DFT results

Crystal	System	Method	Remark	Result
loss of one I atom from adsorbed Al(CH3)I2 to the Mo(110) surface, leaving Al(CH3)I* and I*	-	RPBE//rev-vdW-DF2	a bond is so stretched that an adsorbate may be little more than its pieces; a pose with a barely broken bond is lower; the path may not begin at the reactant's pose	forward activation barrier from the adsorbed reactant 2.71 eV
the reaction Ti(CH3CH(CH3)OH)(CH3CH(CH3)O)3N* → Ti(CH3CH(CH3)O)3N* + CH3CH(CH3)OH* on N/Ti-terminated TiN(100)	-	optB88-vdW//rev-vdW-DF2	the same calculation in rev-vdW-DF2 missed its lab check	forward activation barrier from the adsorbed reactant 0.49 eV
reaction Rh(acac)(CO)2* → Rh(CH3C(O)CHC(CH2)O)(CO)2* + H* on Rh(111) precovered with 6.4 CH3 per nm²	1.57 nm² cell, acac: acetylacetonate	rev-vdW-DF2	this method missed its lab check on clean surfaces' barriers; the barrier may be too high, as the path starts above the reactants' lowest state	forward activation barrier from the adsorbed reactant 1.29 eV; ETS relative to the gas-phase reactant -1.23 eV; coverage-induced shift of the transition-state energy from its clean-surface value, both relative to the gas phase 1.69 eV
the reaction Ta(CH3O)3(NH)* → Ta(CH3O)2(NH)* + CH3O* on N-terminated ε-TaN(10-11)	-	optB88-vdW//rev-vdW-DF2	the same calculation in rev-vdW-DF2 missed its lab check	forward activation barrier from the adsorbed reactant 0.55 eV
reaction chd* → cyclo[CH2CHCHCHCHCH]* + H* on Si-terminated tetragonal MoSi2(112)	chd: 1,3-cyclohexadiene	optB88-vdW//rev-vdW-DF2	the same calculation in rev-vdW-DF2 missed its lab check	forward activation barrier from the adsorbed reactant 1.41 eV; ETS relative to the gas-phase reactant -0.60 eV
the reaction CHCHCCO* → CHCHC* + CO* on Ru(10-15)	-	r²SCAN+rVV10//rev-vdW-DF2	the same calculation in rev-vdW-DF2 missed its lab check	forward activation barrier from the adsorbed reactant 0.70 eV
cleavage of adsorbed cyclo[CH(SiI2)CHCHCHCH] into adsorbed cyclopentadienyl and adsorbed SiI2 on the mixed Co/Si-terminated CoSi(100) surface	-	r²SCAN+rVV10//rev-vdW-DF2	the same calculation in rev-vdW-DF2 missed its lab check; a bond is so stretched that an adsorbate may be little more than its pieces; the barrier may be far too high, as the path may not begin at the reactant's lowest pose; the slab's lower magnetic state isn't used	forward activation barrier from the adsorbed reactant 1.23 eV
N(CH3)2 ligand loss from Al(N(CH3)2)Cl* to give AlCl* and N(CH3)2* on the Al-terminated (110) surface of Al3Ti	-	RPBE//rev-vdW-DF2	-	forward activation barrier from the adsorbed reactant 0.91 eV
SiClF3* -> SiClF2* + F* on PtSi(011) with Si termination, in the b < a < c setting	-	optB88-vdW//rev-vdW-DF2	the same calculation in rev-vdW-DF2 missed its lab check	forward activation barrier from the adsorbed reactant 0.94 eV; ETS relative to the gas-phase reactant 0.58 eV
C2H5* → CH3* + CH2* on Al-terminated RuAl(100)	-	rev-vdW-DF2	this method missed its lab check	forward activation barrier from the adsorbed reactant 2.32 eV
IrO(Me-amd)* → IrO* + Me-amd* over Ir(111)	Me-amd: N,N'-dimethylacetamidinate	rev-vdW-DF2	this method missed its lab check	forward activation barrier from the adsorbed reactant 0.13 eV
the reaction SiCl3N(CH3)2* → N(CH3)2* + SiCl3* on Ni/Si-terminated NiSi(111)	-	rev-vdW-DF2	this method missed its lab check; only an estimate, as no saddle converged; further bonds break past the saddle	forward activation barrier from the adsorbed reactant 0.90 eV; ETS relative to the gas-phase reactant 0.18 eV
the reaction Al(N(CH3)2)2(EtCp)* → Al(N(CH3)2)(EtCp)* + N(CH3)2* on Al/Ir-terminated IrAl(110)	-	r²SCAN+rVV10//rev-vdW-DF2	the same calculation in rev-vdW-DF2 missed its lab check	forward activation barrier from the adsorbed reactant 1.15 eV; ETS relative to the gas-phase reactant -3.04 eV
CN* → C* + N* on Al/Rh-terminated RhAl(110)	-	RPBE//rev-vdW-DF2	-	forward activation barrier from the adsorbed reactant 2.84 eV
the reaction CN* → C* + N* on Hf/N-terminated HfN(100)	-	rev-vdW-DF2	this method missed its lab check; the program warned about an electronic state; a much lower path may exist	forward activation barrier from the adsorbed reactant 3.37 eV
SiCl3CH3* -> SiCl2CH3* + Cl* on IrSi(011) with Si termination, in the b < a < c setting	-	optB88-vdW//rev-vdW-DF2	the same calculation in rev-vdW-DF2 missed its lab check; further bonds break past the saddle	forward activation barrier from the adsorbed reactant 0.94 eV; ETS relative to the gas-phase reactant 0.36 eV
surface step cyclo[CH(SiH2)CHCHCHCH]* → (Cp)* + SiH2* on the Ru/Si-terminated CsCl-type RuSi(110) surface	-	r²SCAN+rVV10//rev-vdW-DF2	the same calculation in rev-vdW-DF2 missed its lab check	forward activation barrier from the adsorbed reactant 0.88 eV
I loss from SiBr3I* to give SiBr3* and I* on Si-terminated C49-TiSi2(021) (a axis shortest, b axis longest)	-	rev-vdW-DF2	this method missed its lab check	forward activation barrier from the adsorbed reactant 0.01 eV; ETS relative to the gas-phase reactant -0.62 eV
the reaction Al(dmap)(CH3)2* → Al(dmap)(CH3)* + CH3* on Al/Ni-terminated NiAl(110)	dmap: 1-dimethylamino-2-propoxide	optB88-vdW//rev-vdW-DF2	the same calculation in rev-vdW-DF2 missed its lab check	forward activation barrier from the adsorbed reactant 0.45 eV; ETS relative to the gas-phase reactant -1.12 eV
reaction Al(N(CH3)2)(Cp)* → Al(Cp)* + N(CH3)2* on Al-terminated γ-TiAl(110)	-	rev-vdW-DF2	this method missed its lab check	forward activation barrier from the adsorbed reactant 0.93 eV
BH2N(C(CH3)(NCH3))(CH3)* → Me-amd* + BH2* on the Cu(111) surface	Me-amd: N,N'-dimethylacetamidinate	optB88-vdW//rev-vdW-DF2	the same calculation in rev-vdW-DF2 missed its lab check	forward activation barrier from the adsorbed reactant 1.11 eV; ETS relative to the gas-phase reactant -0.09 eV
SiCl2(CH3)2(a) → SiCl2CH3(a) + CH3(a) on the tungsten (110) surface	-	RPBE//rev-vdW-DF2	a lower path, on which other bonds change too, may exist; the reactant is unbound in this method, so this means little	forward activation barrier from the adsorbed reactant 1.22 eV
loss of one H atom from adsorbed CH2 to the Co(0001) surface, leaving CH* and H*	-	optB88-vdW//rev-vdW-DF2	the same calculation in rev-vdW-DF2 missed its lab check	forward activation barrier from the adsorbed reactant 0.22 eV
the reaction iPr-amd* → CH3CH(CH3)NC(CH2)NCH(CH3)CH3* + H* on Si-terminated CoSi2(111)	iPr-amd: N,N'-diisopropylacetamidinate	rev-vdW-DF2	this method missed its lab check	forward activation barrier from the adsorbed reactant 0.74 eV